{"formula": "[Cr(OH)2(H2O)3] in aqueous solution", "case": "square pyramidal, quintet", "xc": "ωB97M-V/SMD//B3LYP-D4 with no outer waters", "HOMO energy level (E_HOMO) [eV]": -7.693, "lowest virtual orbital energy εL (possibly a diffuse state) [eV]": 0.437, "ΔG_solv (implicit solvent) [kJ mol⁻¹]": -163.4, "net dipole moment [D]": 4.07}
{"formula": "[TaBr(OH)4(H2O)] in aqueous solution", "case": "distorted octahedral, singlet", "xc": "ωB97M-V/SMD//B3LYP-D4 with no outer waters", "HOMO energy level (E_HOMO) [eV]": -9.554, "lowest virtual orbital energy εL (possibly a diffuse state) [eV]": 0.579, "ΔG_solv (implicit solvent) [kJ mol⁻¹]": -116.9, "net dipole moment [D]": 8.27}
{"formula": "monocation [AlCl2(H2O)4]⁺ in water solution", "case": "octahedral, singlet", "xc": "ωB97M-V/SMD//B3LYP-D4 with no outer waters", "remark": "a structure keeps a stray imaginary mode", "HOMO energy level (E_HOMO) [eV]": -10.861, "lowest virtual orbital energy εL (possibly a diffuse state) [eV]": 0.324, "ΔG_solv (implicit solvent) [kJ mol⁻¹]": -336.6, "magnitude of the dipole moment with the center of mass as origin [D]": 3.99}
{"formula": "[ZrF(OH)4(H2O)]⁻(aq)", "case": "distorted octahedral, singlet", "xc": "ωB97M-V/SMD//B3LYP-D4 with no outer waters", "HOMO energy level (E_HOMO) [eV]": -10.284, "lowest virtual orbital energy εL (possibly a diffuse state) [eV]": 0.682, "ΔG_solv (implicit solvent) [kJ mol⁻¹]": -370.8, "magnitude of the dipole moment with the center of mass as origin [D]": 10.61}
{"formula": "aqueous [Sn(C6H5N3)(H2O)3]²⁺ ion", "case": "distorted seesaw, singlet, ligand bound by 1 ring N, protonated at ring N; ligand, in any protonation state: benzotriazole", "xc": "ωB97M-V/SMD//B3LYP-D4 with no outer waters", "HOMO energy level (E_HOMO) [eV]": -9.489, "lowest virtual orbital energy εL (possibly a diffuse state) [eV]": -0.045, "ΔG_solv (implicit solvent) [kJ mol⁻¹]": -810.8, "magnitude of the dipole moment with the center of mass as origin [D]": 9.23}
{"formula": "[Cu(OH)2(H2O)3] in aqueous solution", "case": "square pyramidal, doublet", "xc": "ωB97M-V/SMD//B3LYP-D4 with no outer waters", "HOMO energy level (E_HOMO) [eV]": -9.711, "lowest virtual orbital energy εL (possibly a diffuse state) [eV]": 0.035, "ΔG_solv (implicit solvent) [kJ mol⁻¹]": -161.6, "net dipole moment [D]": 4.19}
{"formula": "monocation [La(C3H2O4)(H2O)8]⁺ in water solution", "case": "capped square antiprismatic, singlet, ligand bound by 1 carboxyl O; ligand, in any protonation state: malonate", "xc": "ωB97M-V/SMD//B3LYP-D4 with no outer waters", "HOMO energy level (E_HOMO) [eV]": -9.681, "lowest virtual orbital energy εL (possibly a diffuse state) [eV]": 0.322, "ΔG_solv (implicit solvent) [kJ mol⁻¹]": -647.8, "magnitude of the dipole moment with the center of mass as origin [D]": 33.42}
{"formula": "monocation [Bi(H2PO4)(OH)(H2O)4]⁺ in water solution", "case": "pentagonal pyramidal, singlet, ligand bound by 1 phosphoryl O, protonated at phosphoryl O ×2; ligand, in any protonation state: phosphate", "xc": "ωB97M-V/SMD//B3LYP-D4 with no outer waters", "HOMO energy level (E_HOMO) [eV]": -10.790, "lowest virtual orbital energy εL (possibly a diffuse state) [eV]": 0.573, "ΔG_solv (implicit solvent) [kJ mol⁻¹]": -486.0, "magnitude of the dipole moment with the center of mass as origin [D]": 21.93}
{"formula": "[Hf(OH)4(H2O)2] in aqueous solution", "case": "distorted octahedral, singlet", "xc": "ωB97M-V/SMD//B3LYP-D4 with no outer waters", "HOMO energy level (E_HOMO) [eV]": -10.552, "lowest virtual orbital energy εL (possibly a diffuse state) [eV]": 0.599, "ΔG_solv (implicit solvent) [kJ mol⁻¹]": -217.2, "net dipole moment [D]": 15.72}
{"formula": "[Ni(C2H3O2)(OH)(H2O)4] in aqueous solution", "case": "octahedral, triplet, ligand bound by 1 carboxyl O; ligand, in any protonation state: acetate", "xc": "ωB97M-V/SMD//B3LYP-D4 with no outer waters", "HOMO energy level (E_HOMO) [eV]": -9.355, "lowest virtual orbital energy εL (possibly a diffuse state) [eV]": 0.626, "ΔG_solv (implicit solvent) [kJ mol⁻¹]": -154.2, "net dipole moment [D]": 4.06}
{"formula": "monocation [Au(C2O4)(H2O)2]⁺ in water solution", "case": "square planar, singlet, ligand bound by 2 carboxyl O; ligand, in any protonation state: oxalate", "xc": "ωB97M-V/SMD//B3LYP-D4 with no outer waters", "HOMO energy level (E_HOMO) [eV]": -10.960, "lowest virtual orbital energy εL (possibly a diffuse state) [eV]": -2.330, "ΔG_solv (implicit solvent) [kJ mol⁻¹]": -466.2, "magnitude of the dipole moment with the center of mass as origin [D]": 22.59}
{"formula": "monocation [Ga(CH3N5)(OH)2(H2O)3]⁺ in water solution", "case": "octahedral, singlet, ligand bound by 1 ring N, protonated at ring N; ligand, in any protonation state: 5-aminotetrazolate", "xc": "ωB97M-V/SMD//B3LYP-D4 with no outer waters", "HOMO energy level (E_HOMO) [eV]": -9.626, "lowest virtual orbital energy εL (possibly a diffuse state) [eV]": 0.395, "ΔG_solv (implicit solvent) [kJ mol⁻¹]": -372.3, "magnitude of the dipole moment with the center of mass as origin [D]": 13.12}
{"formula": "aqueous [In(C6H5O)(H2O)5]²⁺", "case": "octahedral, singlet, ligand bound by 1 phenolic O; ligand, in any protonation state: phenolate", "xc": "ωB97M-V/SMD//B3LYP-D4 with no outer waters", "HOMO energy level (E_HOMO) [eV]": -8.506, "lowest virtual orbital energy εL (possibly a diffuse state) [eV]": -0.049, "ΔG_solv (implicit solvent) [kJ mol⁻¹]": -968.4, "magnitude of the dipole moment with the center of mass as origin [D]": 17.13}
{"formula": "[Fe(C2H6O7P2)(H2O)4] in aqueous solution", "case": "octahedral, quintet, ligand bound by 2 phosphoryl O, protonated at alcohol O and phosphoryl O ×2; ligand, in any protonation state: 1-hydroxyethane-1,1-diphosphonate", "xc": "ωB97M-V/SMD//B3LYP-D4 with no outer waters", "HOMO energy level (E_HOMO) [eV]": -8.407, "lowest virtual orbital energy εL (possibly a diffuse state) [eV]": 0.544, "ΔG_solv (implicit solvent) [kJ mol⁻¹]": -220.2, "net dipole moment [D]": 16.71}
{"formula": "[SiF2(OH)2] in aqueous solution", "case": "tetrahedral, singlet", "xc": "ωB97M-V/SMD//B3LYP-D4 with no outer waters", "HOMO energy level (E_HOMO) [eV]": -12.434, "lowest virtual orbital energy εL (possibly a diffuse state) [eV]": 0.574, "ΔG_solv (implicit solvent) [kJ mol⁻¹]": -36.4, "net dipole moment [D]": 0.38}
{"formula": "monocation [In(S2O3)(H2O)5]⁺ in water solution", "case": "octahedral, singlet, ligand bound by 1 S; ligand, in any protonation state: thiosulfate", "xc": "ωB97M-V/SMD//B3LYP-D4 with no outer waters", "HOMO energy level (E_HOMO) [eV]": -9.489, "lowest virtual orbital energy εL (possibly a diffuse state) [eV]": -0.062, "ΔG_solv (implicit solvent) [kJ mol⁻¹]": -591.8, "magnitude of the dipole moment with the center of mass as origin [D]": 32.49}
{"formula": "[TeCl(OH)3(H2O)2] in aqueous solution", "case": "distorted octahedral, singlet", "xc": "ωB97M-V/SMD//B3LYP-D4 with no outer waters", "HOMO energy level (E_HOMO) [eV]": -9.665, "lowest virtual orbital energy εL (possibly a diffuse state) [eV]": 0.458, "ΔG_solv (implicit solvent) [kJ mol⁻¹]": -150.6, "net dipole moment [D]": 12.05}
{"formula": "[SbF2(OH)2]⁻(aq)", "case": "seesaw, singlet", "xc": "ωB97M-V/SMD//B3LYP-D4 with no outer waters", "HOMO energy level (E_HOMO) [eV]": -9.405, "lowest virtual orbital energy εL (possibly a diffuse state) [eV]": 1.109, "ΔG_solv (implicit solvent) [kJ mol⁻¹]": -272.0, "magnitude of the dipole moment with the center of mass as origin [D]": 4.32}
{"formula": "aqueous [Zn(CH2N5)2(H2O)4]", "case": "octahedral, singlet, ligand bound by 2 ring N; ligand, in any protonation state: 5-aminotetrazolate", "xc": "ωB97M-V/SMD//B3LYP-D4 with no outer waters", "HOMO energy level (E_HOMO) [eV]": -8.892, "lowest virtual orbital energy εL (possibly a diffuse state) [eV]": 0.539, "ΔG_solv (implicit solvent) [kJ mol⁻¹]": -195.6, "net dipole moment [D]": 12.01}
{"formula": "monocation [Ru(HO2)2(H2O)4]⁺ in water solution", "case": "octahedral, doublet, ligand bound by 2 O, protonated at O ×2; ligand, in any protonation state: peroxide", "xc": "ωB97M-V/SMD//B3LYP-D4 with no outer waters", "HOMO energy level (E_HOMO) [eV]": -8.983, "lowest virtual orbital energy εL (possibly a diffuse state) [eV]": -0.155, "ΔG_solv (implicit solvent) [kJ mol⁻¹]": -391.0, "magnitude of the dipole moment with the center of mass as origin [D]": 12.80}
{"formula": "[WO(C6H4O2)(OH)2(H2O)] in aqueous solution", "case": "distorted octahedral, singlet, ligand bound by 2 phenolic O; ligand, in any protonation state: catecholate", "xc": "ωB97M-V/SMD//B3LYP-D4 with no outer waters", "HOMO energy level (E_HOMO) [eV]": -8.208, "lowest virtual orbital energy εL (possibly a diffuse state) [eV]": -0.080, "ΔG_solv (implicit solvent) [kJ mol⁻¹]": -125.1, "net dipole moment [D]": 11.11}
{"formula": "aqueous [MoO3(H3SiO4)2(H2O)]²⁻", "case": "distorted octahedral, singlet, ligand bound by 2 O, protonated at O ×6; ligand, in any protonation state: silicate", "xc": "ωB97M-V/SMD//B3LYP-D4 with no outer waters", "HOMO energy level (E_HOMO) [eV]": -9.724, "lowest virtual orbital energy εL (possibly a diffuse state) [eV]": 0.661, "ΔG_solv (implicit solvent) [kJ mol⁻¹]": -824.2, "magnitude of the dipole moment with the center of mass as origin [D]": 12.65}
{"formula": "aqueous [Cu(C6H5N3)(H2O)5]²⁺ ion", "case": "octahedral, doublet, ligand bound by 1 ring N, protonated at ring N; ligand, in any protonation state: benzotriazole", "xc": "ωB97M-V/SMD//B3LYP-D4 with no outer waters", "remark": "a structure keeps a stray imaginary mode", "HOMO energy level (E_HOMO) [eV]": -9.404, "lowest virtual orbital energy εL (possibly a diffuse state) [eV]": -1.060, "ΔG_solv (implicit solvent) [kJ mol⁻¹]": -802.2, "magnitude of the dipole moment with the center of mass as origin [D]": 9.96}
{"formula": "monocation [ScCl2(H2O)5]⁺ in water solution", "case": "pentagonal bipyramidal, singlet", "xc": "ωB97M-V/SMD//B3LYP-D4 with no outer waters", "HOMO energy level (E_HOMO) [eV]": -10.056, "lowest virtual orbital energy εL (possibly a diffuse state) [eV]": 0.365, "ΔG_solv (implicit solvent) [kJ mol⁻¹]": -440.5, "magnitude of the dipole moment with the center of mass as origin [D]": 20.58}